DFT results

r2SCAN+rVV10 predicts that a surface Ir atom (bonded to 9 Ir, and to As of the adsorbate; 1.2 Å below the adsorbate-free surface's top heavy atom) beside intact adsorbed AsH3 on (2×2) phase of fcc-site O on Ir(111) at 1/4 ML coverage (coverage 0.98 per nm²) has a shortest Ir–Ir bond of 2.73 Å, a maximum Ir–Ir bond length of 2.75 Å and an Ir–As(ads) bond length of 2.38 Å.